Q: What does PBEsol give for tetragonal BiOCl (remark: the highest of several in any direction)?
A: The longitudinal-optical (LO) phonon frequency at the Brillouin zone center is 522 1/cm.

Task: estimate the HSE06+D3 result for double perovskite Cs2NaFeCl6 (remark: the highest of several).
Answer: longitudinal-optical (LO) phonon frequency at the Brillouin zone center 310 1/cm

Q: What does revPBE give for Sc3CrO6 (R-3) (remark: the highest of several in any direction)?
A: The longitudinal-optical (LO) phonon frequency at the Brillouin zone center is 681 1/cm.

Task: estimate the PBE0 result for rutile ZnF2 (remark: the highest of several in any direction).
Answer: longitudinal-optical (LO) phonon frequency at the Brillouin zone center 495 1/cm